Within vdW-DF-cx, MgGa2GeN4 (I-42m) is found to have an effective mass of electrons of 0.20 m_0.
Within PBEsol, Mg4ZnSTeSe3 (P1) is found to have an effective mass of electrons of 0.17 m_0.
Within N12-SX, GaAlSeS (P3m1) is found to have an effective mass of electrons of 0.56 m_0.
Within PBEsol, K2PbSnAs2 (P3m1) is found to have an effective mass of electrons of 0.19 m_0.
Within PBEsol, In2GaP2Sb (Imm2) is found to have an effective mass of electrons of 0.03 m_0.
SrPbTa2O7 (C2) was studied in WC, where its effective mass of electrons equals 0.94 m_0.
Mg2CuInS4 (I-42m) was studied in EV93, where its effective mass of electrons equals 0.27 m_0.
Ba2YInAg2S2Se4 (C2/m) was studied in PBEsol, where its effective mass of electrons equals 0.18 m_0.
Within MS1, a sheet of As2Se3 (P-3m1) (1 layer) is found to have an effective mass of electrons of 0.11 m_0.
A sheet of PoBiBr (P3m1) (1 layer) was studied in r²SCAN+D3(BJ), where its effective mass of electrons equals 0.14 m_0.
Al5N3As2 (C2) was studied in HSE06, where its effective mass of electrons equals 0.29 m_0.
LiO2Cl (P42/ncm) was studied in rev-vdW-DF2, where its effective mass of electrons equals 1.12 m_0.
SrAu2SnSe2S2 (C2) was studied in PBEsol (remark: doubtful), where its effective mass of electrons equals 0.40 m_0.
Ba2Na2SeSF2 (Imma) was studied in r²SCAN, where its effective mass of electrons equals 0.38 m_0.
Within r²SCAN+rVV10, SnSi2N4 (Pm) is found to have an effective mass of electrons of 0.38 m_0.
Within rVV10, a sheet of CdBr2 (P63mc) (2 layers) is found to have an effective mass of electrons of 0.29 m_0.
A sheet of CaSn2S5 (Pmmn) (number of layers: 3) was studied in r²SCAN+D3(BJ), where its effective mass of electrons equals 0.30 m_0.
Within TASK, Mg5S3TeSe (Imm2) (remark: doubtful) is found to have an effective mass of electrons of 0.38 m_0.
Sr3SnGe2F18 (Immm) was studied in mBEEF, where its effective mass of electrons equals 0.73 m_0.
CdZn2S2Te (P3m1) was studied in HSE06, where its effective mass of electrons equals 0.17 m_0.
Within HSE03, Te2As2Se (R-3m) is found to have an effective mass of electrons of 0.10 m_0.
Sn2HfSiO6 (R3) was studied in optB88-vdW, where its effective mass of electrons equals 0.97 m_0.
Within r²SCAN, ScAuSnS2Se (Cmcm) is found to have an effective mass of electrons of 0.32 m_0.
Y3BiMo4N12 (C2) was studied in r²SCAN, where its effective mass of electrons equals 1.21 m_0.